First-principles data

* HISSr in P63mc, at the lattice parameters of SrHSBr: HSE06 (remark: without LO-TO splitting) maximum zone-center phonon frequency (no LO-TO splitting) 2712 cm-1
* HgPb2S4Zn in P3m1: HISS average electron effective mass 1.01 m0
* BiGeTe3 in R-3: PET-OMat-S+D3(BJ) (machine-learned potential) volume 32 Å³ per atom
* chalcopyrite As2CdSn in I-42d, under uniaxial strain of +3% in the [110] direction, other dimensions fixed: LDA (remark: without LO-TO splitting) maximum zone-center phonon frequency (no LO-TO splitting) 218 cm-1
* Al3InP4 in P3m1, +6.75% [0001]/[1-100] shear strain: WC calculated bandgap 1.3 eV
* Cu3VS3Se in R3m: PET-OMat-S (machine-learned potential) volume 20 Å³ per atom
* Be3HgTe4 in P-43m, under biaxial strain of +3% in the (110) plane, other dimensions fixed: GFN1-xTB (tight binding) strain energy per atom 23.38 meV atom⁻¹, average in-plane normal stress (+ tensile, − compressive) 4.920 GPa
* MgTe4Zn3 in P3m1: B3PW91 volume 30 Å³ per atom
* Al3As2Sb in P3m1: PET-MAD-S 1.6 (machine-learned potential) arithmetic mean of the Voigt and Reuss shear moduli 34.54 GPa, aggregate Young's modulus Y (VRH) 87.16 GPa, elastic stiffness c11 110.8 GPa, elastic stiffness c12 38.04 GPa, elastic stiffness c13 31.39 GPa, elastic stiffness c33 126.1 GPa
* CaTl2Br4 in C2/m: WC directionally averaged hole effective mass (harmonic mean) 1.031 m0
* Ga2In3P7Tl2 in R3m: PBEsol (remark: without LO-TO splitting) maximum zone-center phonon frequency (no LO-TO splitting) 354 cm-1
* Ag3Cs3Sb2 in R-3m: r2SCAN unit cell dimension a 6.711 Å, unit-cell parameter c 23.23 Å, theoretical density 5.311 g/cm³, mean nearest-neighbor separation 3.190 Å